Al2PAs (11-20) (R3m, #160), d_slab = 3.9 Å
functional: GGA-PBEsol
E_surf: 0.7 J/m²

GaLiAsI (11-20) (R3m, #160), d_slab = 6.2 Å
functional: r²SCAN
remark: doubtful: it includes the strain energy of another functional's geometry
E_surf: 0.4 J/m²